Calculated properties

ZnBeSe2 (space group I-42d), N on Se's site by r²SCAN with HSE06 band edges → transition level above valence band (0/-1) 0.10 eV, transition level below conduction band (0/-1) 3.51 eV
(GaxSb1−x)2O3 (x = 0.75) (space group C2/m), disordered solid solution by r²SCAN (remark: The cell didn't keep the structure that is given, since its atoms moved up to 1.4 Å from their sites, so its values are those of a distorted form) → mixing energy 78.1 meV/atom, interaction parameter 1.042 eV per shared site, density 5.96 g/cm³, volume above Vegard's law 0.9 %